Calculated properties

| Formula | Space group | Case | Method | Remark | RPBE dissociative adsorption energy of CH4 (adjacent fragments) [eV] |
|---|---|---|---|---|---|
| Ni2Ir | Cmcm | (131) surface | RPBE | on (131), C next to Ir, H to Ir and Ni | 0.32 |